Compound; Symmetry; Case; Functional; Remark; Result
α-quartz silicon dioxide; P3221; C replacing Si neighboring As replacing Si, charge 0, spin 1/2, about C1 symmetry, nucleus: Si with 4 O at 1.61 to 1.62 Å, 3.18 Å from the atom with the most spin; r²SCAN on HSE06 geometries; this charge is never the stable one; Voronoi spin population of the atom 0.006 electrons
Zn/Ti co-substituted wurtzite AlN with cation-site fractions of 12.5% Zn and 12.5% Ti; -; cell and ions relaxed to zero stress, single Al36Zn6Ti6N48 SQS cell; r2SCAN meta-GGA; the same calculation in r2SCAN+rVV10 missed its lab check; "high-frequency dielectric constant perpendicular to the c axis 4.97; electronic contribution-only relative permittivity ε_∞,33, 3 ∥ c 5.34"
the gas-phase silylation Zn(C2H5)2 + SiH2Cl2 → Zn(SiHCl2)(C2H5) + C2H6; -; -; ωB97M-V//ωB97X-D3(BJ); not checked against measurements; H(TS) − H(separated reactants) at 298 K on the singlet (S = 0) surface 152.6 kJ/mol
amorphous InGaZnO4 with 6.9 OH per nm²; -; "Cl atom (bonded to In of the surface; accepting an H bond from O) of reacted SiMe3Cl (split into C3H9Si (on O) and Cl (on In)), coverage 0.86 per nm²"; HSE06 ΔSCF on r²SCAN+rVV10 geometries; "not checked against measurements; one small patch, and a learned potential made the glass; the surface is metastable, as it has a lower form; other products may be lower"; shift in chlorine 2p3/2 binding energy from that of chlorine bonded to silicon in trimethylchlorosilane (TMCS) vapor -1.69 eV
AlN(10-10), with one OH on each top Al and one H on each top N, after adsorbing 4.3 HF per nm²; -; 0.93 nm² cell; r²SCAN+rVV10; "a rebuilt layer, which a real surface needn't reach; from a provisional projection; the starting surface has a lower form"; "H-N ICOHP (avg.), added H attached to 1 N -8.80 eV; mean hydrogen–nitrogen bond order (ICOBI) for added hydrogen bound to 1 N 0.85"
surface-bound SiHBr3 on (10-11)-oriented hexagonal MoSi2 with silicon termination; -; -; detailed balance with unit sticking on rev-vdW-DF2; this method missed its lab check on binding energies; "log10 k_des(200 °C) in s⁻¹ 12.0; log10 k_des(300 °C) in s⁻¹ 12.7; log10 k_des(400 °C) in s⁻¹ 13.2"
atomic Br on Mo(110); -; -; detailed balance with unit sticking on RPBE//rev-vdW-DF2; the same calculation in rev-vdW-DF2 missed its lab check on binding energies; "log10 k_des(200 °C) in s⁻¹ -22.0; log10 k_des(300 °C) in s⁻¹ -15.7; log10 k_des(400 °C) in s⁻¹ -11.2"
gas-phase silylation reaction MoO2Cl2 + SiHCl3 → MoO2(SiCl3)Cl + HCl; -; -; transition-state theory with Eckart tunneling on ωB97M-V//ωB97X-D3(BJ); not checked against measurements; "log10 of the ratio of reaction rate to collision rate at 100 °C in the high-pressure limit -30.2; log10 of the ratio of reaction rate to collision rate at 200 °C in the high-pressure limit -24.9; log10 of the ratio of reaction rate to collision rate at 300 °C in the high-pressure limit -21.4; log10 of the ratio of reaction rate to collision rate at 400 °C in the high-pressure limit -18.9"
polar orthorhombic (Pca21) ZrO2 with Se on 1.56% of the anion sites; -; stress-free, Zr32O63Se cell, single domain, axis 1 the long one and 3 along the polarization as counted from fluorite; r²SCAN+rVV10; not checked against measurements; "33 component of the piezoelectric strain tensor d -2.8 pm/V; 31 component of the piezoelectric strain tensor d -2.5 pm/V; 32 component of the piezoelectric strain tensor d -3.4 pm/V; 15 component of the piezoelectric strain tensor d -3.1 pm/V; 24 component of the piezoelectric strain tensor d 9.2 pm/V; clamped-film piezoelectric coefficient d33,f along c -4.73 pm/V"
(010)-oriented β-Ga2O3 with a hydroxylated surface (terminal OH: 5.8 × 10¹⁴ cm⁻², bridging OH: 5.8 × 10¹⁴ cm⁻²); -; "C atom (in C3H9Si; bonded to 3 H and Si; one of 3 alike) of the adsorbed product of the step O-H* + SiMe3(NMe2) → O-SiMe3* + HNMe2, surface coverage 0.73 nm⁻²"; PBEsol ΔSCF on r²SCAN+rVV10 geometries; "not checked against measurements; the product may have lower forms"; XPS chemical shift of C 1s with respect to C bonded to 3 H and one Si in gaseous (dimethylamino)trimethylsilane -0.91 eV
bare RuAl(110); -; "C atom (bonded to 3 H and C; one of 2 alike) of intact adsorbed ZnEt2, coverage 1.00 per nm²"; PBEsol ΔSCF on r²SCAN+rVV10 geometries; "its lab check passed, but had no case like this; at best metastable, as a reacted form is lower"; C 1s core-level binding energy relative to E_F (calibrated against one experimental peak) 284.37 eV
gas-phase reaction SiHCl3 + CH3CH(CH3)OH → SiHCl2OCH(CH3)2 + HCl; -; -; transition-state theory with Eckart tunneling on r²SCAN-D4//ωB97X-D3(BJ); the same calculation in ωB97M-V missed its lab check on rates; "log10 k_HPL at 100 °C (k in cm³/molecule/s) -20.3; log10 k_HPL at 200 °C (k in cm³/molecule/s) -19.3; log10 k_HPL at 300 °C (k in cm³/molecule/s) -18.6; log10 k_HPL at 400 °C (k in cm³/molecule/s) -18.2"
baddeleyite-type hafnia; -; Hf vacancy defect neighboring Zr replacing Hf, lowest-energy structure on the migration pathway; DFT (PBEsol); "a rival form or path lies close; not checked against measurements"; "relaxation volume ΔV_rel of the -4 charge state, Fermi energy at the valence band edge 13.4 Å^3; relaxation volume in charge state -4 with the Fermi level at the conduction band minimum 7.5 Å^3"
vapor-phase Ga(PH3) splitting into one gallium atom and PH3; -; -; r²SCAN-D4//ωB97X-D3(BJ); not checked against measurements; bond dissociation energy at 0 K 0.38 eV
Si3N4; P63/m; β-Si3N4-type structure, in biaxial tension in (11-20), equal strains in the plane, free along its normal; RPBE; -; "mean in-plane true stress σ_∥ (biaxial ε = 0.8%) 3.59 GPa; mean in-plane true stress σ_∥ (biaxial ε = 2%) 8.66 GPa; mean in-plane true stress σ_∥ (biaxial ε = 4%) 16.3 GPa; mean in-plane true stress σ_∥ (biaxial ε = 6%) 23.0 GPa; mean in-plane true stress σ_∥ (biaxial ε = 8%) 28.7 GPa; mean in-plane true stress σ_∥ (biaxial ε = 10%) 33.6 GPa"
otherwise uncovered silicon (001) surface with 2×1 periodicity; -; "reaction SiH2* → SiH* + H* (decomposition of an adsorbed fragment; the group's H moves to a surface Si atom that is bonded to its site) bridging neighbouring atoms of two dimers in one row (Si and Si), surface supercell of 2.36 nm²"; rev-vdW-DF2//r²SCAN+rVV10; "not checked against measurements; the reference surface relaxed to a lower form"; "reaction energy (negative = exothermic) -0.02 eV; energy of reaction to the product, lowest-energy site found -0.58 eV"
2H-molybdenum ditelluride; P63/mmc; interstitial B; DD-RSH-CAM; "a lower state may be missing; this method missed its lab check"; "highest stable defect charge state 1 e; lower limit of the stable charge states -1 e"
single Cu adatom on a single pseudomorphic layer of Rh on Ru(0001); -; -; RPBE; "the same calculation in r2SCAN+rVV10 missed its lab check on metal adatoms; the added element's arrangement is assumed"; E_ad, free-atom reference (negative for exothermic adsorption) -2.549 eV
monoclinic ZrO2; P21/c; vacancy of Zr, net spin 1 μB at charge -1 and 0 μB at charge -2, in a metastable form at charge -1; HISS; "one charge is never the lowest (negative U); the host also self-traps holes; such values missed their lab check"; emission FWHM at 0 K for hole capture in charge state -2 0.60 eV
I substituting for one Si atom in the outermost atomic layer of Si-terminated IrSi(011); -; axis convention b < a < c; rev-vdW-DF2; this method missed its lab check on pure metals; reaction energy for substituting I for Si, consuming HI(g) and yielding ½ H2(g) and Si(s) -0.01 eV
short-circuited Ag/KNbO3/Ag heterostructure (tetragonal P4mm film, all layers (001)-oriented); -; film: 16 cation layers, terminations: NbO2 (bottom) and KO (top), electrodes: fcc Ag strained to the film, model: abrupt single-domain, polarization: up, spontaneously reversed from down; spin-polarized r²SCAN+rVV10 on geometries relaxed without spin; "the same calculation in HSE06 missed its lab check; sensitive to the k-mesh; carriers spilled into the film in r2SCAN+rVV10, so barriers and fields reflect a pinned band edge, not the interface"; "electron barrier height for polarization directed away from the interface -0.60 eV; E_C − E_F at the interface that the polarisation points towards 0.62 eV; hole Schottky barrier height with polarization pointing away from the interface 2.59 eV; hole Schottky barrier height with polarization pointing toward the interface 1.37 eV"
amorphous In-Ga-Zn oxide (In:Ga:Zn = 2:1:1); -; "Zn atom (bonded to 3 O and 1 H; to 4 O without the defect; 1.94 Å from the defect) at an O vacancy holding two H (charge 0; as two H on metals; the missing O was bonded to 3 In and 1 Zn; nearest metals In at 2.0 Å, In at 2.2 Å, In at 2.3 Å, Zn at 3.1 Å and Ga at 3.6 Å)"; r2SCAN meta-GGA; "not checked against measurements; a learned potential made the glass; with the core hole its sign may differ"; "Zn 1s BE shift (initial state only) vs. mean Zn BE of the defect-free film 0.90 eV; initial-state Zn 1s core-level binding energy shift relative to the same atom in the defect-free structure 1.01 eV"
nitrogen substituting for oxygen in amorphous indium gallium zinc oxide (In:Ga:Zn = 1:4:1); -; charge -1, as a nitride ion, with N bonded to Ga at 1.79 Å, Ga at 1.81 Å, Ga at 1.91 Å; r2SCAN meta-GGA; a learned potential made the glass; "highest harmonic vibrational frequency of the defect atoms (host fixed) 865 cm-1; Bader charge on that N atom -1.57 e"
H/Ge(001)-(2×1), H-covered everywhere but the reaction site; -; "reaction Cl* + H* → HCl(g) (recombinative desorption; both atoms leave one Ge atom) with both atoms from the first of two neighbouring top atoms that aren't dimerised (GeH-Cl and SnH-H), surface supercell of 2.56 nm²"; ωB97M-V//r²SCAN+rVV10; not checked against measurements; "reaction energy to the separated products 1.40 eV; reaction energy to the adsorbed products, before desorption 1.25 eV; desorption energy of the volatile product 0.15 eV"
4H-SiC(0001), with one OH on each top Si atom; -; band of the O-H stretch of weakly hydrogen-bonded OH bonded to Si (one mode per cell) at the reacting site after the step O-H* + SiMe3(NMe2) → O-SiMe3* + HNMe2, 1.0 nm² cell; rev-vdW-DF2; "not checked against measurements; an idealized termination; the product may have lower forms"; surface-normal component of the infrared intensity per cell 15 km/mol
B + Si system (two neutral atoms in free space); -; lowest electronic state identified; scalar-relativistic r²SCAN; -; "E(HOMO) at a distance of 1.3 Å -6.23 eV; E(HOMO) at a distance of 1.4 Å -5.90 eV; E(HOMO) at a distance of 1.5 Å -5.58 eV; E(HOMO) at a distance of 1.6 Å -5.67 eV"
bare wurtzite ZnO(10-10); -; ordered monolayer of the thiol C8H18S (R-SH → RS* + H*, R = octyl, H* on a surface anion), coverage 4.47 molecules nm⁻², 3 per surface cell; BEEF-vdW on rev-vdW-DF2 geometries; not checked against measurements; grafting energy per molecule from the vapour onto the ungrafted surface (favourable when negative) -2.05 eV
bare TiN(100); -; "N atom (bonded to 2 C and Ta, and to Ti of the surface; one of 3 alike) of intact adsorbed Ta(NMe2)5, coverage 0.86 per nm²"; r²SCAN+rVV10; -; "bond length d(N-C) 1.47 Å; bond length d(N-Ta) 2.27 Å; bond length between adsorbate N and surface Ti 2.28 Å; vertical position with respect to the top non-H surface atom prior to adsorption 2.3 Å"
a-In-Zn-O (cation ratio In:Zn = 1:3); -; "Zn atom (bonded to 4 O; 3.68 Å from the defect) at interstitial H (charge -1; as a hydroxyl; nearest metals In at 2.4 Å, Zn at 2.5 Å, Zn at 2.6 Å, Zn at 2.8 Å and Zn at 2.9 Å)"; r2SCAN meta-GGA; "not checked against measurements; a learned potential made the glass; it may ionize in a larger cell; metals trap two of the electrons, and in HSE06 such forms are almost never as stable as charge +1; includes a lasting rearrangement of the glass; without the cell's charged background, about 0.2 eV higher per unit of positive charge; with the core hole its sign may differ"; "Zn 1s BE shift (initial state only) vs. mean Zn BE of the defect-free film 0.12 eV; initial-state Zn 1s core-level binding energy shift relative to the same atom in the defect-free structure 0.03 eV"
8-cation-layer α-Al2O3(0001) slab (corundum, R-3c) in vacuum; -; indices referred to a 4.8 × 4.8 × 13.0 Å cell, in-plane lattice parameters optimized, as-cut areas used, clean surfaces; one-shot HSE06 on r²SCAN+rVV10 orbitals and geometries; not checked against measurements; "E_surf (mean of both faces) 1.70 J/m2; energy relative to the bulk α (corundum, R-3c) phase 259.2 meV per cation"
ferroelectric Pca2_1 Hf0.5Zr0.5O2(001) film sandwiched between Ir(111) electrodes under short-circuit conditions; -; 8 cation layers thick, ordered alloy, fcc Ir strained to match the film, abrupt interfaces, single domain, polarization relative to cubic fluorite; RPBE on r²SCAN+rVV10 geometries; "the same calculation in HSE06 missed its lab check; the electrode is strained by up to 6.7%"; "electron barrier height for polarization directed away from the interface 2.57 eV; E_C − E_F at the interface that the polarisation points towards 2.68 eV; hole Schottky barrier height with polarization pointing away from the interface 1.61 eV; hole Schottky barrier height with polarization pointing toward the interface 1.50 eV"
Si vacancy near the Si3N4/Si(001) interface; -; 9.3 Å into the Si from interface 2, at a site bonded to 4 Si; HSE06 hybrid DFT; "one site in one model; the defect moves or rebonds away from this site; this method missed its lab check"; Fermi contact coupling of 29Si at the atom carrying the most spin, charge state -1 -268.8 MHz